First-principles data

Calculations on SrPtGa2 (space group Cmcm) with r2SCAN meta-GGA yield a Fermi-level density of states g(EF) in the presence of SOC of 0.42 per eV per atom. Calculations on Y6Ge2As3Te (space group C2/m, no. 12) with r2SCAN+rVV10 yield a Fermi-level density of states g(EF) in the presence of SOC of 0.30 per eV per atom. With r2SCAN meta-GGA, we obtain for CaGa2Bi (space group P4/mmm, no. 123) a Fermi-level density of states g(EF) in the presence of SOC of 0.47 per eV per atom. Calculations on V8Os (space group I4/mmm) with r2SCAN meta-GGA yield a Fermi-level density of states g(EF) in the presence of SOC of 1.24 per eV per atom and a cohesive energy Ec including the spin-orbit interaction of 5.18 eV atom⁻¹. With r2SCAN+rVV10, we obtain for In3Te (space group Imm2) a Fermi-level density of states g(EF) in the presence of SOC of 0.31 per eV per atom. With r2SCAN meta-GGA, we obtain for V2WGe6 (space group C222, no. 21) a Fermi-level density of states g(EF) in the presence of SOC of 0.25 per eV per atom. With r2SCAN meta-GGA, we obtain for YPt2Zn2 (space group I4/mmm, no. 139) a Fermi-level density of states g(EF) in the presence of SOC of 0.41 per eV per atom and a cohesive energy Ec including the spin-orbit interaction of 4.33 eV atom⁻¹. With r2SCAN meta-GGA, we obtain for Pb2CdRuO6 (space group P2_1/c, no. 14) a Fermi-level density of states g(EF) in the presence of SOC of 0.17 per eV per atom. Calculations on Tm3Ir3Ga8 (space group Immm, no. 71) with r2SCAN meta-GGA yield a Fermi-level density of states g(EF) in the presence of SOC of 0.42 per eV per atom. Calculations on Sr2MgSbO6 (space group R-3) with r2SCAN meta-GGA yield a Fermi-level density of states g(EF) in the presence of SOC of 0.43 per eV per atom. Calculations on Y4Ir2In5 (space group P2/m) with r2SCAN meta-GGA yield a Fermi-level density of states g(EF) in the presence of SOC of 0.61 per eV per atom. With r2SCAN+rVV10, we obtain for Ca2Ge2Bi (space group P4/mbm, no. 127) a Fermi-level density of states g(EF) in the presence of SOC of 0.21 per eV per atom.